Computed values

| Crystal | Symmetry | Case | measured | Functional | Remark | Result |
|---|---|---|---|---|---|---|
| brookite (titanium dioxide) | - | - | formation enthalpy -941.8 kJ/mol (brookite, 298 K) | optB88-vdW | doubtful: it includes the strain energy of another functional's geometry | energy of formation -3.35 eV per atom |
| YNbN2O | Pmc21 | (010) surface, 6.2 Å film | - | DFT-r2SCAN | - | surface energy 0.78 J/m² |
| CuNi2Au3Ag3In6 | R3 | - | - | DFT-r2SCAN | - | calculated band gap 0.00 eV |
| TlBC4N4 (thallium tetracyanoborate) | C2/c | point defect Ge_{C}, site fraction 1/16 | - | DFT-HSE06 | - | calculated widest gap near the Fermi level 3.817 eV; calculated gap between filled and empty levels 3.817 eV |
| Hf3TaRh2 | P4/mmm | (1 1 0)-oriented surface, thickness t = 4.6 Å | - | DFT-r2SCAN | - | surface energy 1.85 J/m² |
| K3F2Br | Immm | point defect Se_{Br}, site fraction 1/5 | - | DFT-r2SCAN | - | calculated widest gap near the Fermi level 3.450 eV; calculated gap between filled and empty levels 0.752 eV |
| Hf3TiS4Se4 | Pm | - | - | TASK | doubtful | mean electron mass 0.77 electron masses |
| MgLaNO | Pca21 | (100) surface, 14.2 Å film | - | HISS | - | ionization potential 4.19 eV |
| Ga5Al3P5As3 | Pm | point defect Si_{P} (site 5 of 5), site fraction 1/10 | - | WC | doubtful: it includes the strain energy of another functional's geometry | substitution energy 1.25 eV |
| CuAuSn | I4/mmm | (1 0 0)-oriented surface, thickness t = 8.2 Å | - | DFT-PBEsol | - | surface energy 0.97 J/m² |
| SrNi2Ga2 | - | (001)-oriented film, roughly 9 angstroms thick, using the ordered phase's crystallographic axes | - | DFT-r2SCAN | - | density of states within about 0.2 eV of the Fermi level 0.602 states/eV per atom |
| L12 Pt3Sn | - | point defect Cu_{Sn}, dopant: Cu, 25% | - | DFT-PBEsol | - | density of states within about 0.4 eV of the Fermi level 0.688 states/eV per atom |